DFT results

- L21 DyAu2In: r2SCAN elastic stiffness constant C11 122 GPa, elastic stiffness constant C12 95.5 GPa, elastic stiffness constant C44 36.1 GPa
- CaLaSb4 (Cmmm): r2SCAN+rVV10 elastic stiffness constant C44 18.2 GPa, elastic stiffness constant C55 15.8 GPa, elastic stiffness constant C66 19.0 GPa
- triclinic Sb4O2S3 (P-1, no. 2): r2SCAN+rVV10 elastic stiffness constant C45 0.1 GPa, elastic stiffness constant C46 -0.4 GPa, elastic stiffness constant C56 -2.7 GPa
- monoclinic Bi4As3S (Pm, no. 6): r2SCAN+rVV10 elastic stiffness constant C11 57.8 GPa, elastic stiffness constant C12 27.6 GPa, elastic stiffness constant C13 35.2 GPa, elastic stiffness constant C22 80.2 GPa, elastic stiffness constant C23 55.7 GPa, elastic stiffness constant C33 56.7 GPa
- orthorhombic AgMnO3 (Cmmm, no. 65): r2SCAN+U (remark: elastically unstable) elastic stiffness constant C44 -5.2 GPa, elastic stiffness constant C55 59.5 GPa, elastic stiffness constant C66 117 GPa
- monoclinic YScO2(O2) (Cm, no. 8): r2SCAN elastic stiffness constant C11 278 GPa, elastic stiffness constant C12 144 GPa, elastic stiffness constant C13 119 GPa, elastic stiffness constant C22 241 GPa, elastic stiffness constant C23 131 GPa, elastic stiffness constant C33 243 GPa
- monoclinic GeAsP (C2, no. 5): r2SCAN+rVV10 elastic stiffness constant C44 43.7 GPa, elastic stiffness constant C55 17.4 GPa, elastic stiffness constant C66 14.5 GPa, elastic stiffness constant C15 -2.5 GPa, elastic stiffness constant C25 -4.5 GPa, elastic stiffness constant C35 -15.5 GPa
- Ba3Si2P4 (C2/c): r2SCAN+rVV10 elastic stiffness constant C44 23.7 GPa, elastic stiffness constant C55 22.0 GPa, elastic stiffness constant C66 22.1 GPa, elastic stiffness constant C15 -7.1 GPa, elastic stiffness constant C25 5.4 GPa, elastic stiffness constant C35 -12.6 GPa
- orthorhombic Ca3Cu2Si3 (Cmcm, no. 63): r2SCAN elastic stiffness constant C11 105 GPa, elastic stiffness constant C12 51.0 GPa, elastic stiffness constant C13 51.2 GPa, elastic stiffness constant C22 97.3 GPa, elastic stiffness constant C23 19.2 GPa, elastic stiffness constant C33 104 GPa
- AgCrTiS4 (P2/m): r2SCAN elastic stiffness constant C11 132 GPa, elastic stiffness constant C12 40.9 GPa, elastic stiffness constant C13 37.2 GPa, elastic stiffness constant C22 142 GPa, elastic stiffness constant C23 39.1 GPa, elastic stiffness constant C33 81.4 GPa
- monoclinic ZnAl2Se2S2 (Pm, no. 6): r2SCAN elastic stiffness constant C46 0.3 GPa
- monoclinic NiAu2ScO6 (C2/c, no. 15): r2SCAN+U elastic stiffness constant C11 227 GPa, elastic stiffness constant C12 79.3 GPa, elastic stiffness constant C13 111 GPa, elastic stiffness constant C22 308 GPa, elastic stiffness constant C23 58.9 GPa, elastic stiffness constant C33 164 GPa